B2GP-PLYP-D3(BJ)//ωB97X-D3(BJ) predicts that the gas-phase dissociative electron attachment e⁻ + HfMe → Hf + CH3⁻ (remark: not checked against measurements; an atom's spin-orbit lowering may be too small) has a thermodynamic threshold (T = 0 K) of 2.98 eV.
hybrid DFT (HSE06) gives a silicon self-interstitial (Si_i) in α-quartz SiO2 [P3_221] (charge +3, spin 1/2, about C1 symmetry, nucleus: Si with 3 O at 1.58 to 1.78 Å and 1 Si at 2.61 Å, part of the defect and with the most spin) (remark: this charge is never the stable one; the isotropic part lacks core polarization) a weakest principal silicon-29 hyperfine coupling of -1841 MHz, a ²⁹Si principal hyperfine coupling constant (intermediate in magnitude) of -1847 MHz and a largest-magnitude principal component of A(²⁹Si) of -2009 MHz.
DFT (r2SCAN) gives a Ga atom (bonded to 5 O; 3.96 Å from the defect) at an O vacancy (charge 0; the missing O was bonded to 3 Ga; nearest metals Ga at 1.4 Å, Ga at 1.5 Å, Ga at 2.3 Å, Ga at 3.2 Å and Ga at 3.6 Å) in a-Ga2O3 (remark: such values missed their lab check; a learned potential made the glass) a C_Q(⁷¹Ga) of 25.8 MHz and a quadrupolar asymmetry of 0.08.
r²SCAN on RPBE geometries gives H_i at the pure screw dislocation, b = (1/2)⟨111⟩, in cubic Fe [Im-3m] (b = 1/2⟨111⟩, line direction ⟨111⟩, defect spacing of 7.4 Å along the line) (remark: this method missed its lab check; functionals differ widely in iron) a binding energy to the dislocation (positive = attractive) of 0.10 eV.